First-principles data

compound & system & method & remark & adsorption energy, defined as E(adsorbate/surface) − E(surface) − E(free adsorbate) [eV] \\
\hline
Zr(NEtMe)4 adsorbed on dried amorphous SiO2, with strained, exposed Si and 1.4 free OH per nm² & coverage 0.69 per nm², intact & RPBE-D3//r²SCAN+rVV10 & the same calculation in r2SCAN+rVV10 missed its lab check; one small patch, and a learned potential made the glass; the surface is metastable, as it has a lower form; at best metastable, as a reacted form is lower in r2SCAN+rVV10 & -2.52 \\